Computed values

crystal  symmetry  case  method  remark  electron affinity [eV]
GaCsH4(100) surface  Pnma  14.8 Å film  PBEsol  -  1.6
Ge5Si4C(11-20) surface  R3m  7.6 Å film  PBEsol  -  4.7
AuKTe2(100) surface  P4/mbm  8.0 Å film  SCAN+rVV10  -  4.3
AcFBrI  R3m  2D form, 1 layer  r2SCAN+D3(BJ)+SOC  doubtful  2.8